Calculated properties

r2SCAN+rVV10 gives the band of the bend of CH bonded to two C and Mg (the 3rd highest in wavenumber of 4 such; 2 modes per cell) at the reacting site after the step O-SiMe3* + MgCp2 → O-Mg(C5H5)* + Si(C5H5)Me3 (earlier: SiMe3(NMe2) binds at O-H and loses NMe2 as HNMe2) on α-cristobalite SiO₂(101) with a single-silanol density of 4.9 nm⁻² (cell area 1.6 nm²) (remark: such values missed their lab check in r2SCAN+rVV10; the product may have lower forms) a lowest harmonic normal-mode frequency within the band of 878 cm-1 and a position of the band's highest-lying mode in the harmonic approximation of 887 cm-1.